- InAs:N (F-43m, [N] = 1.1×10²¹ cm⁻³, 6.25% of the As sublattice), periodically arranged neutral impurities, cell dimensions from r2SCAN+rVV10 for the undoped crystal, no spin-orbit interaction: HSE06 on r2SCAN geometries (remark: not checked against measurements; the doped cell's gap is inverted; the doped cell is a semimetal) calculated E_LUMO − E_HOMO of the doped cell over the sampled k-points 0.001 eV